CdPdNiIn [F4̄3m, No. 216]
functional: BLYP
density of states within about 0.2 eV of the Fermi energy: 0.518 states/eV per atom
mean Fermi speed: 7.256 10⁵ m/s

ordered Hf₀.₅Ti₀.₅Te₂ [P2/m, No. 10], at p = 6 GPa
functional: optB88-vdW
density of states within about 0.2 eV of the Fermi energy: 0.357 states/eV per atom

NbGa [Cmcm, No. 63], (010) in-plane biaxial strain of -0.5%
functional: DFT-PBEsol
remark: doubtful: the average over energy may be far from the value at the Fermi level itself, and can even change the other way
density of states within about 0.2 eV of the Fermi energy: 0.264 states/eV per atom

WB [I4₁/amd, No. 141], constrained to the VB lattice
functional: hybrid DFT (HSE06)
density of states within about 0.2 eV of the Fermi energy: 0.209 states/eV per atom

MgScCuPt [P4mm, No. 99]
functional: WC+SOC
density of states within about 0.2 eV of the Fermi energy: 0.509 states/eV per atom

PdCoO₂ delafossite
functional: DFT (r2SCAN)
density of states within about 0.2 eV of the Fermi energy: 0.131 states/eV per atom

Y2AuCu [P4/mmm]
functional: N12
density of states within about 0.2 eV of the Fermi energy: 0.607 states/eV per atom
mean Fermi speed: 5.222 10⁵ m/s

Zr₄PdAu [P4/mmm, No. 123]
functional: BLYP
density of states within about 0.2 eV of the Fermi energy: 0.555 states/eV per atom

C54 TiSi2 [Fddd], +2.4% uniaxial strain along [100], other dimensions held
functional: optB86b-vdW
density of states within about 0.2 eV of the Fermi energy: 0.373 states/eV per atom

CrGa₂S₄ [P3̄m1, No. 164], +1.5% biaxial strain parallel to (0001), zero out-of-plane strain
functional: r2SCAN+rVV10
density of states within about 0.2 eV of the Fermi energy: 0.529 states/eV per atom
spin polarization P close to the Fermi level: 76.33 %
maximum spin magnetic moment on a single atom: 3.525 μB
strain energy per atom: 3.847 meV/atom
average in-plane stress (tensile positive): 1.929 GPa

Au₄AgSn₃ [Pmm2, No. 25]
functional: DFT (r2SCAN)
density of states within about 0.2 eV of the Fermi energy: 0.369 states/eV per atom

BaCuTe₂ [I4̄m2, No. 119]
functional: SCAN+rVV10
density of states within about 0.2 eV of the Fermi energy: 0.540 states/eV per atom
mean Fermi speed: 3.790 10⁵ m/s

Hf₃TiCN₃ [Pmmm, No. 47]
functional: DFT (LDA)
density of states within about 0.2 eV of the Fermi energy: 0.344 states/eV per atom

Mg6ZnSn [Amm2]
functional: BLYP
density of states within about 0.2 eV of the Fermi energy: 0.414 states/eV per atom

BaGeSb [P6̄m2, No. 187]
functional: DFT (r2SCAN)
remark: doubtful
density of states within about 0.2 eV of the Fermi energy: 0.440 states/eV per atom
mean Fermi speed: 6.612 10⁵ m/s

ordered Si₀.₅Ge₀.₁₂₅Sn₀.₃₇₅ [R3, No. 146]
functional: rMS-RPBEl
density of states within about 0.2 eV of the Fermi energy: 0.273 states/eV per atom

RhCu [P4mm]
functional: DFT-PBEsol
density of states within about 0.2 eV of the Fermi energy: 1.185 states/eV per atom
VRH shear modulus G: 83.68 GPa
Hill-averaged Young's modulus: 222.6 GPa
elastic constant C11: 333.7 GPa
elastic constant C12: 154.0 GPa
elastic constant C13: 191.9 GPa

ordered Zr₀.₅Ti₀.₅PdSi₂ [P4mm, No. 99]
functional: DFT-PBEsol
density of states within about 0.2 eV of the Fermi energy: 0.525 states/eV per atom
VRH shear modulus G: 85.13 GPa
Hill-averaged Young's modulus: 213.0 GPa
elastic constant C11: 239.5 GPa
elastic constant C12: 134.9 GPa
elastic constant C13: 86.54 GPa

In₂GeBi₂ [C2/m, No. 12], constrained to the In₂SnBi₂ lattice
functional: hybrid DFT (HSE06)
remark: doubtful
density of states within about 0.2 eV of the Fermi energy: 0.345 states/eV per atom

gamma-TiAl [P4/mmm]
functional: PBEsol+SOC
density of states within about 0.2 eV of the Fermi energy: 0.936 states/eV per atom
mean Fermi speed: 3.584 10⁵ m/s

ordered Pt₂Ge₀.₅Si₀.₅ [P4/mmm, No. 123]
functional: WC
density of states within about 0.2 eV of the Fermi energy: 0.269 states/eV per atom

Zr₃Nb₃N₄ [R32, No. 155], constrained to the Zr₃Mo₃N₄ lattice
functional: hybrid DFT (HSE06)
density of states within about 0.2 eV of the Fermi energy: 0.436 states/eV per atom

ZrAlZn [I4mm, No. 107]
functional: N12
density of states within about 0.2 eV of the Fermi energy: 0.562 states/eV per atom
mean Fermi speed: 4.796 10⁵ m/s

ordered Hf₀.₅Ti₀.₅SeTe [Pm, No. 6], +1.5% biaxial strain parallel to (100), zero out-of-plane strain
functional: vdW-DF-C09
density of states within about 0.2 eV of the Fermi energy: 0.315 states/eV per atom
strain energy per atom: 4.030 meV/atom
average in-plane stress (tensile positive): 1.813 GPa